Simulation summary

r2SCAN predicts that Ca2KAtO6 (space group R3) has a zz component of the K electric-field-gradient tensor in its principal axis system of 2.27 ×10²¹ V/m², a (Vxx − Vyy)/Vzz at the K site of 0.00, a magnitude of CQ(K) of 3.31 MHz, a highest nuclear quadrupole resonance frequency of potassium of 1.65 MHz, a zz component of the At electric-field-gradient tensor in its principal axis system of -0.46 ×10²¹ V/m² and a (Vxx − Vyy)/Vzz at the At site of 0.00.
r2SCAN predicts that Pd5VP (space group P4/mmm) has a zz component of the V electric-field-gradient tensor in its principal axis system of 1.59 ×10²¹ V/m², a (Vxx − Vyy)/Vzz at the V site of 0.00, a magnitude of CQ(V) of 1.99 MHz, a highest nuclear quadrupole resonance frequency of vanadium of 0.427 MHz, a zz component of the P electric-field-gradient tensor in its principal axis system of 1.21 ×10²¹ V/m² and a (Vxx − Vyy)/Vzz at the P site of 0.00.